Task: estimate the DFT-r2SCAN result for complex of one Cu atom on an Al site and one Al vacancy in AlCu₃ [Pmmn] (with b the longer of the a and b axes) (remark: not checked against measurements; its lowest form is Cu vacancy plus 2 × Cu on Al's site).
Answer: binding energy of the complex for Cu vacancy and 2 × Cu on Al's site (energy released on pairing) 0.07 eV

Q: What does B3LYP-D4/C-PCM give for the second intermediate in the aqueous cleavage of the Si-N bond of Si(NH2)2-NH in the ring Si(NH2)2NH(SiH2NH) (a cluster model of silicon nitride) by water (3 further explicit waters, in pure water, associative path; at this point: adduct)?
A: The length of the Si–N bond to the leaving group is 2.079 Å, the Si–O distance to the incoming group is 1.650 Å and the ∠(new ligand–central atom–leaving group) is 93 °.

Q: What does scalar-relativistic ωB97M-V give for the Br–Sn pair (neutral atoms, isolated) (state: lowest found, energy reference: free atoms) (remark: not checked against measurements)?
A: The interaction energy ΔE_int at 2.2 Å is -2.665 eV.

Task: estimate the LC-ωPBE-D3(BJ)/SMD//B3LYP-D4 result for the aqueous cleavage of the Si-Si bond of Si(OH)3-SiH3 (a cluster model of silicon) by HF (1 further explicit water, etchant at 1 mol/L, an alternative to the lowest path found, associative path) (remark: this method missed its lab check).
Answer: Gibbs free energy barrier at 25 °C (largest rise from the reactants or any preceding minimum) 120.9 kJ mol⁻¹

Q: What does scalar-relativistic r2SCAN give for the K–Os pair (neutral atoms, isolated) (lowest state found, impact parameter b = 0, vs. E_cm) (remark: not checked against measurements)?
A: The minimum internuclear distance at a collision energy of 300 eV is 0.843 Å, the minimum internuclear distance at a collision energy of 1000 eV is 0.613 Å and the minimum internuclear distance at a collision energy of 3000 eV is 0.4339 Å.

Q: What does r2SCAN+rVV10 give for orthorhombic Pbca (antipolar) ZrO₂ doped with V at a 12.5% cation-site fraction, charge balanced by cation vacancies at a 3.12% cation-site fraction (relaxed lattice parameters and positions (zero stress), one Zr₂₇V₄O₆₄ SQS, no configurational averaging)?
A: The V per cation is 33.05 Å³.

Q: What does r2SCAN+rVV10 give for Ce-doped Pca21 ZrO₂, 12.5% of cation sites, with (010)-layered dopants occupying adjacent cation planes in sequence (σ = 0, Zr₂₈Ce₄O₆₄ supercell)?
A: The effective coordination number of Ce is 6.9, the d_mean(Ce), bond length is 2.280 Å, the effective coordination number of Zr is 6.7, the d_mean(Zr), bond length is 2.149 Å, the effective coordination number of O is 3.4 and the d_mean(O), bond length is 2.161 Å.

Task: estimate the rev-vdW-DF2 result for scission of SiHF₂* into SiF₂* and H* on the (100) face of the δ phase of Ni₂Si terminated by Ni (axes b < a < c).
Answer: transition-state Si–H bond length for the bond being broken 2.73 Å, ν‡ (magnitude of the imaginary frequency, fixed slab) 325 1/cm, q_Bader(ads) at the TS 0.04 e and ΔE_ZPE‡ for the forward reaction -0.07 eV

Task: estimate the DFT-r2SCAN result for a Zn atom (bonded to 5 O; to 4 O without the defect; 3.60 Å from the defect) at interstitial H (charge -1; as H on metal; nearest metals In at 1.7 Å, In at 2.1 Å, In at 3.1 Å, Ga at 3.2 Å and Ga at 3.4 Å) in a-InGaZnO (In:Ga:Zn = 4:1:1) (remark: such values missed their lab check; a learned potential made the glass; usually not the lowest form at this charge; the sign means little, as η is near 1).
Answer: C_Q(⁶⁷Zn) 24.6 MHz and η (EFG) 0.97

Q: What does r2SCAN+rVV10 give for an inhibitor layer of pinacolborane (bound by HBpin + H* → BC6H12O2* + H2) on a-SiO₂ (4.1 OH/nm²) (surface cell area 1.45 nm²) (remark: this method missed its lab check on layers' densities and losses; one patch of a glass that a learned potential made; sensitive to the site; the slab has a lower form; this layer may not form)?
A: The areal density at saturation (limit: no sites left, or further molecules bound more than 1.0 eV less strongly than the first) is 2.8 molecules per nm².

Q: What does PBE0-D3(BJ)//ωB97X-D3(BJ) give for the gas-phase dissociative electron attachment e⁻ + InMeF(dmp) → InMe(dmp) + F⁻ (dmp: 3-dimethylaminopropyl) (remark: not checked against measurements)?
A: The thermochemical threshold at 0 K is 2.08 eV.

Task: estimate the r2SCAN with spin–orbit coupling result for Rh₂Ta [Pnma] (r²SCAN geometry, b < a < c setting).
Answer: resistivity–mean free path product for transport along a, constant-λ approximation 33.2 ×10⁻¹⁶ Ω m², (ρ₀λ)_b, constant mean free path 26.6 ×10⁻¹⁶ Ω m², ρλ along the c axis at constant λ 20.9 ×10⁻¹⁶ Ω m² and ρ_0λ from the directionally averaged conductivity in the constant-mean-free-path approximation 26.0 ×10⁻¹⁶ Ω m²

Q: What does PBE0-D3(BJ)/SMD//B3LYP-D4 give for the aqueous cleavage of the Si-N bond of Si(NH2)3-N(SiH3)2 (a cluster model of silicon nitride) by acetic acid (3 further explicit waters, etchant at 1 mol/L, associative path) (remark: this method missed its lab check; the change with temperature is unreliable; probably overstates the barrier, as another protonated group would leave first; ωB97M-V's Si-N barriers are far below those from measured etch rates)?
A: The log₁₀(k_TST/s⁻¹) per bond (80 °C, [etchant] = 1 M) is -3.2.

Q: What does rev-vdW-DF2 give for SiCl₂ adsorbed on the Si-terminated TaSi₂(10-12) surface (remark: this method missed its lab check)?
A: The adsorption energy (negative values indicate binding) is -2.00 eV and the ΔE_form with HCl, SiH₄ and H₂ gases as the energy reference is -2.20 eV.

Task: estimate the DFT-HSE06 result for a Si dangling bond (backed by two Si and one Ge, a centre of the Pb family) near the interface of SiO₂ on strained Si₀.₅Ge₀.₅(001), lattice-matched in-plane to Si (distance from interface 1 into the Si₀.₅Ge₀.₅: 0.9 Å) (remark: one site in one model; this method missed its lab check).
Answer: isotropic Si-29 hyperfine coupling constant of the atom with the largest spin density, charge state 0 -287.2 MHz

Task: estimate the RPBE ΔSCF on r2SCAN+rVV10 geometries result for a C atom (in CH3; bonded to 3 H, and to 3 Rh of the surface) of reacted ZnMe2 (split into CH3Zn (on Rh) and CH3 (on Rh)) on bare Rh(111) (coverage 1.01 per nm²) (remark: not checked against measurements; other products may be lower).
Answer: core-level C 1s binding-energy shift (relative to C bonded to 3 H and Zn in gaseous ZnMe2, after adding the adsorbate-free surface's work function) -0.48 eV